Zr4RuCu (space group #65) / r²SCAN / quadrupole coupling size (Cu) 14.2 MHz / highest NQR line (Cu) 7.10 MHz
La2Mg4RuPd (space group Amm2) / r²SCAN / quadrupole coupling size (Pd) 193 MHz / highest NQR line (Pd) 57.1 MHz